Simulation summary

Task: estimate the GGA-PBEsol result for Te impurity at the Σ5 (210)[001] symmetric tilt grain boundary in face-centered cubic Cu (A = 0.86 nm² per solute) (remark: the same calculation in r2SCAN missed its lab check).
Answer: solute binding energy at the most stable site relative to a substitutional site in bulk Cu, negative if bound -1.04 eV